Computed values

r2SCAN on HSE06 geometries run on wurtzite gallium nitride, substitutional iron impurity at the gallium site paired with lithium at an interstitial site, charge +1, spin 5/2, about Cs symmetry, nucleus: Li with 3 N at 1.93 to 1.94 Å and 6 Ga at 2.31 to 2.40 Å, part of the defect, 3.92 Å from the atom with the most spin finished: isotropic HFCC of ⁷Li = 1.84 MHz, lithium-7 axial hyperfine parameter (A∥ − a_iso)/2 = 0.64 MHz, quadrupole coupling constant χ(⁷Li) = -0.19 MHz, Voronoi spin population of the atom = 0.013 electrons
HSE run on wurtzite aluminum nitride (space group No. 186), substitutional lithium impurity at the aluminum site paired with a substitutional lithium impurity at the aluminum site, charge -1, spin 1/2, about C1 symmetry, nucleus: Li with 3 N at 1.93 to 1.96 Å, part of the defect, 3.1 Å from the atom with the most spin (remark: the ground state is unsure) finished: isotropic HFCC of ⁷Li = -0.53 MHz, lithium-7 axial hyperfine parameter (A∥ − a_iso)/2 = 0.74 MHz, quadrupole coupling constant χ(⁷Li) = -0.46 MHz, asymmetry parameter η = 0.14, Voronoi spin population of the atom = 0.004 electrons